Calculations on monoclinic La3Al2Tl2Sn2 in Cm with optB88-vdW yield a theoretical band gap Eg of 0.00 eV.
Calculations on a (010)-oriented slab of TiPd (thickness ≈ 11 Å, indices referred to the ordered cell, Ni substituted for the outermost Pd) with hybrid DFT (HSE06) yield a DOS near EF (about ±0.2 eV) of 0.738 states/eV per atom.
Calculations on the (11-20) surface of rhombohedral NaInSe2 in R-3m (4.0 Å slab) with LAK (remark: doubtful: it includes the strain energy of another functional's geometry) yield a specific surface energy of 0.24 J/m².
Calculations on a neutral Se interstitial in tetragonal La2AsSe in P4/mmm (32-atom cell, chemical potentials of the pure elements) with DFT (r2SCAN) yield an energy of formation of 0.88 eV.